Calculated properties

| Compound | Symmetry | Method | Remark | Result |
|---|---|---|---|---|
| cubic YScCuZn | F-43m | r2SCAN meta-GGA | metallic, and in good metals electrons carry most of the heat | B/G ratio 2.32; speed of sound (longitudinal) 4.70 km s⁻¹; v_t 2.46 km s⁻¹; average sound velocity 2.75 km s⁻¹; θ_Debye 303 K; minimum phonon thermal conductivity 0.73 W m⁻¹ K⁻¹ |
| trigonal PbPdUO6 | P-31c | r2SCAN meta-GGA | - | in-plane (ab) hole effective mass 2.0 m_0; effective hole mass along the crystallographic c axis 0.75 m_0 |